Calculated properties

According to PBE+D3(BJ), In2PBr [Pmn2_1] (remark: doubtful: the k-points may have missed a band edge, or a crossing of bands) has a hole mass (harmonic mean over directions) of 0.568 m_e.